{"compound": "cyclo[CH2CH2CH2CH2CH2]* on Mo(321)", "method": "rev-vdW-DF2", "zero-point energy change on adsorption (ΔZPE) [eV]": -0.01, "adsorbate net charge from Bader charge analysis [e]": -0.07, "ΔΦ (after minus before adsorption) at one adsorbate per 1.11 nm² [eV]": -0.74, "ω_max of the adsorbate (harmonic) [cm-1]": 3007}
{"compound": "SiI3OC(CH3)(CHC(CH3)(O)) adsorbed on Ni/Si-terminated NiSi(111)", "method": "rev-vdW-DF2", "remark": "a lower, chelated state may have been missed", "zero-point energy change on adsorption (ΔZPE) [eV]": -0.01, "adsorbate net charge from Bader charge analysis [e]": -1.29, "ΔΦ (after minus before adsorption) at one adsorbate per 1.54 nm² [eV]": -0.66, "ω_max of the adsorbate (harmonic) [cm-1]": 3075}
{"compound": "Al(CH3)F2 adsorbate on Ru(0001)", "method": "rev-vdW-DF2", "remark": "some starts fell apart, so it may be short-lived", "zero-point energy change on adsorption (ΔZPE) [eV]": 0.01, "adsorbate net charge from Bader charge analysis [e]": -0.05, "ΔΦ (after minus before adsorption) at one adsorbate per 1.02 nm² [eV]": 0.03, "ω_max of the adsorbate (harmonic) [cm-1]": 3028}
{"compound": "cyclo[CH2CH2CH2CH2CH2] adsorbed on Si-terminated C54-TiSi2(111)", "method": "rev-vdW-DF2", "zero-point energy change on adsorption (ΔZPE) [eV]": 0, "adsorbate net charge from Bader charge analysis [e]": -0.07, "ΔΦ (after minus before adsorption) at one adsorbate per 1.36 nm² [eV]": -0.11, "ω_max of the adsorbate (harmonic) [cm-1]": 2992}